First-principles data

Within HSE06 hybrid DFT, VCoSi (No. 166) is found to have a calculated largest energy gap near the Fermi level of 0.584 eV and a calculated energy gap between occupied and unoccupied states of 0.584 eV.
A Sb substitutional on Pb (SbPb) (6-fold site) in minium (lead tetroxide) (1 out of 12) was studied in r²SCAN+rVV10, where its substitution energy E_sub equals -1.52 eV.